monoclinic Ca8Pt2Sn intermetallic in C2/m
functional: DFT (r2SCAN)
ρλ product along the least favorable axis: 58.4 ×10⁻¹⁶ Ω m²

orthorhombic niobium beryllium silicide (NbBeSi) in Pnma
functional: DFT (r2SCAN)
ρλ product along the least favorable axis: 22.9 ×10⁻¹⁶ Ω m²